Task: estimate the DFT-r2SCAN result for VAu (space group P4/nmm, tetragonal).
Answer: density of states within about 0.2 eV of the Fermi energy 0.608 states/eV per atom, Fermi-surface average of vF 3.722 10⁵ m/s, spin polarization ratio near the Fermi energy 26.21 % and highest spin magnetic moment among all atomic sites 0.849 μB